DFT results

Ca$_{3}$Zn$_{2}$Ge$_{4}$ (C2/m, No. 12), (110) face, 11.7-Å-thick slab
functional: DFT-PBEsol
calculated band-gap energy: 0.00 eV